Computed values

With rev-vdW-DF2, we obtain for CO on the (111) surface of rhodium precovered with 4.0 carbon atoms per nm² (lateral cell area: 1.01 nm²) a shortest C–Rh bond length between adsorbate and surface of 1.84 Å and a length of the C–O bond in the adsorbed state of 1.15 Å.